According to r2SCAN+rVV10, benzaldehyde adsorbed on Ru(0001), with a full layer of H in fcc hollows (coverage 0.99 per nm², intact) has a Bader charge on the adsorbate (net, positive for electron loss) of -0.01 e and a work function change upon adsorption of -0.23 eV.